Simulation summary

| crystal | system | functional | remark | result |
|---|---|---|---|---|
| gaseous BOI | name: iodooxoboron | PBE0-D3(BJ)//ωB97X-D3(BJ) | not checked against measurements | vertical ionization energy 10.90 eV; adiabatic ionization energy 10.88 eV; adiabatic electron affinity 0.80 eV; anion vertical detachment energy 2.43 eV |
| phosphosilicate glass (PSG) with P:Si = 1:8 (Si₃₂P₄O₇₄ model) | reaction Si-O + HCl → Si-Cl + H-O of one molecule with one Si-O bond, min. found across such bonds | r2SCAN+rVV10 | this method missed its lab check on reaction energies; the glass is a bond-switching model | reaction energy (from the free gas and the empty glass, negative if favourable) -0.27 eV |
| P42/nmc-phase ZrO₂ with 6.25% Y and 6.25% Gd cation substitution, compensated by vacancies on 3.12% of the O sites | zero pressure, one Zr₂₈Y₂Gd₂O₆₂ SQS | DFT (r2SCAN) | the same calculation in r2SCAN+rVV10 missed its lab check; a more distorted form of the stress-free polar phase is lower | energy relative to the polar Pca21 phase -46.5 meV per formula unit |
| low-cristobalite SiO₂(101) with 4.9 single silanol groups per square nanometre | reaction O-GaMe2* + NH3 → O-GaMe(NH2)* + CH4 (co-reactant's ligand exchange; following O-H* + GaMe3 → O-GaMe2* + CH4; the grafted Ga is bonded to one O and one OH of the surface), A = 1.63 nm² per surface cell | transition-state theory on rev-vdW-DF2//r2SCAN+rVV10 | r2SCAN+rVV10 missed its lab check on barriers | log10 of the rate of crossing the barrier in s⁻¹ (from the gas at 1 Torr, per free site, 200 °C) -1.3; log10 of the rate of crossing the barrier in s⁻¹ (from the gas at 1 Torr, per free site, 300 °C) -0.8; log10 of the rate of crossing the barrier in s⁻¹ (from the gas at 1 Torr, per free site, 400 °C) -0.4; log10 of the rate constant of crossing the barrier in s⁻¹ (from the adsorbed state, 100 °C) -3.9; log10 of the rate constant of crossing the barrier in s⁻¹ (from the adsorbed state, 200 °C) -0.7; log10 of the rate constant of crossing the barrier in s⁻¹ (from the adsorbed state, 300 °C) 1.3 |
| organosilicate glass (SiCOH) with two methyl groups to three Si (modelled as Si27C18O45H54) | reaction Si-O + H2S → Si-SH + H-O of one molecule with one Si-O bond, at one 1.63 Å bond picked for a low transition state, with the attacked Si bonded to 3 O and 1 C, and the leaving O to 2 Si at an angle of 140° to the bond, in the product | r2SCAN+rVV10 | the glass is a bond-switching model | distance from the attacked Si to the leaving O 3.98 Å; distance from the attacked Si to the molecule's S 2.13 Å; distance from the molecule's S to the transferred H 3.12 Å; distance from the leaving O to the transferred H 0.97 Å |
| unsupported (101) nanosheet comprising 8 cationic layers of orthorhombic Pca21-HfO₂ | polar axis [001], HF-covered surfaces (1 HF/36 Å² each) | r2SCAN+rVV10 | not checked against measurements; includes the effect of the field from its faces' net charge | excess energy per surface area (mean of both faces, relative to the crystal and free HF at 0 K) 1.005 J/m²; energy relative to the bulk monoclinic (P21/c) phase and free HF at 0 K 330.1 meV per cation; energy change from the bare film (per HF taken up, negative if favorable) -3.100 eV |
| amorphous oxide with a metal composition of In:Ga:Zn = 2:1:3 | O atom (bonded to 2 In and 2 Zn; 2.39 Å from the defect) at interstitial H (charge -1; as a hydroxyl; nearest metals Ga at 2.4 Å, Zn at 2.5 Å, Zn at 2.5 Å, In at 2.5 Å and Zn at 2.6 Å) | HSE06 on r2SCAN geometries | such values missed their lab check; a learned potential made the glass; it may ionize in a larger cell; metals trap two of the electrons, and in HSE06 such forms are almost never as stable as charge +1; includes a lasting rearrangement of the glass | quadrupole coupling C_Q of ¹⁷O 3.36 MHz |
| fluorinated (0001) surface of wurtzite ZnO (initial bridging F coverage 5.6 nm⁻²) at an adsorbed HF coverage of 7.4 nm⁻² | removal of one surface atom as H2O(g), surface area of 1.08 nm² per cell | rev-vdW-DF2//r2SCAN+rVV10 | not checked against measurements; a rebuilt layer, which a real surface needn't reach; an upper bound; the polar slab has an unscreened field | removal energy (at the easiest site found, with any ligands taken from the surface) 0.94 eV |
| wurtzite gallium nitride | Nᵢ–P_{N} complex, charge -1, atom: Ga with 3 N at 1.93 to 1.96 Å and 1 P at 2.14 Å, 2.1 Å from the defect | DFT (r2SCAN) | - | Bader charge of Ga (ground state) 1.39 e; change in the Bader charge of Ga (from the perfect crystal) -0.22 e |
| polar orthorhombic (Pca21) Hf0.5Zr0.5O2 with Ti on 6.25% of the cation sites | (111) film at -2% biaxial strain, one quasi-random Hf15Zr15Ti2O64 cell, single domain, axis 1 the long one and 3 along the polarization as counted from fluorite | DFT (r2SCAN) | not checked against measurements | piezoelectric constant d33,f of a clamped film (along its normal) -3.05 pm/V |
| zinc blende AlN with Be on 6.25% of the cation sites and compensating vacancies on 2.08% of the N sites | stress-free, one quasi-random Al45Be3N47 cell | DFT (LDA) | not checked against measurements | lattice constant a 4.331 Å |
| In₂O₃ in the amorphous state | O atom (bonded to 4 In; 2.63 Å from the defect) at interstitial H (charge -1; as a hydroxyl; nearest metals In at 2.6 Å, In at 2.7 Å, In at 2.8 Å, In at 2.9 Å and In at 3.0 Å) | DFT (r2SCAN) | such values missed their lab check; a learned potential made the glass; metals trap two of the electrons, and in HSE06 such forms are almost never as stable as charge +1; includes a lasting rearrangement of the glass | quadrupole coupling C_Q of ¹⁷O -2.58 MHz; field-gradient asymmetry η 0.53 |